Calculated properties

* LaScSi (I4/mmm): r2SCAN bulk modulus 65 GPa
* ordered ScTe0.5S0.5 (R3m): r2SCAN formation energy -1.72 eV per atom
* TiV5 (P-1), (10-1) surface: r2SCAN work function 3.78 eV
* Ta2WRu (Fm-3m): r2SCAN volume 16.2 Å³ per atom